Calculated properties

[r2SCAN+D4] LuIr3Te2 (P-3m1, #164): magnetic moment = 0.0 μB per atom
[HSE06] Lu2Si2O7 (P21/c): magnetic moment = 0.0 μB per atom